Computed values

According to hybrid DFT (HSE06), a (010) slab of ScIrO₄ (scandium iridium oxide) [P2₁/c, no. 14] (7.6 Å thick film) (remark: doubtful) has a calculated energy gap of 0.42 eV.
At the DFT (PBEsol) level, a neutral S vacancy (site 1 of 2) in TlFeS₂ (thallium iron sulfide) [C2/m, no. 12] (32-site supercell) (remark: doubtful) shows a spin polarization P close to the Fermi level of 3.53 %, a total magnetization of the cell of 2.4 μB and a maximum local spin moment of 2.169 μB.
According to hybrid DFT (HSE06), Si substituting for Ge (site 3 of 5) in Ti4ZnGe7 [I-4m2] (3.57% Si) has a D(E) averaged from about 0.4 eV below to about 0.4 eV above EF of 0.318 states/eV per atom.
In the lab, AlPO4 (phase not stated) shows an optical gap of 8.1 eV. According to DFT-LDA, low-cristobalite aluminum phosphate [C222₁, no. 20] has a calculated largest gap near EF of 5.606 eV and a calculated HOMO-LUMO energy gap ΔEHL of 5.606 eV.